First-principles data

Q: What does PBEsol give for the (112̄0) facet of Bi₂UO₆ [P3̄m1] (3.9 Å thin film)?
A: The E_surf is 0.28 J/m2.

Q: What does SCAN+rVV10 give for the (100) facet of CdAg₂SiS₄ [I4̄2m] (5.5 Å thin film) (remark: doubtful: it includes the strain energy of another functional's geometry)?
A: The E_surf is 0.71 J/m2.